Computed values

formula; space group; functional; volume per atom [Å^3/atom]
Au6Al; R-3; r2SCAN+D3(BJ); 17
Al3Mo2Cu; P4/mmm; r²SCAN; 15
PtAuPb2; P-3m1; HSE; 24
PbLi4P2; Cmmm; DFT-LDA; 17
Hf4BN3; Pm-3m; GGA-PBEsol; 12
HfZrTa4Mo2C6; Pm; r²SCAN; 12
Pb3Sn3S2Se4; P-3m1; GGA-PBEsol; 26
SrCuZnAs2; C2; GGA-PBEsol; 20